Simulation summary

low-density a-InGaZnO4 (ρ = 5.24 g/cm³), O atom (bonded to 2 Ga and 1 Zn; 3.07 Å from the defect) at an O vacancy (charge +2; the missing O was bonded to 1 In, 1 Ga and 1 Zn; nearest metals In at 2.3 Å, Zn at 2.4 Å, Ga at 2.8 Å, In at 3.1 Å and Ga at 3.4 Å); LAK on r²SCAN geometries (remark: such values missed their lab check; a learned potential made the glass); electric quadrupole coupling constant C_Q of the O-17 nucleus 4.66 MHz